Simulation summary

BaSr2Bi2 in P-3m1 by r²SCAN+rVV10 and r²SCAN → m* (hole polaron) 0.90 m_e
amorphous ZrO2, Pt in an interstitial position, site-averaged by HSE06 (remark: this method failed its lab check; a learned potential made the glass) → E(0/-1) - E_VBM 4.55 eV, E_CBM - E(0/-1) 0.66 eV
ZnIn2SnP4 in I-42m, In-site Zr by HSE06 (remark: further charges may be stable) → E(+1/0) - E_VBM 1.13 eV, E_CBM - E(+1/0) 0.33 eV
bilayer with hafnium triselenide on top of lead iodide by r²SCAN+rVV10 → interfacial dipole step ΔV 0.004 eV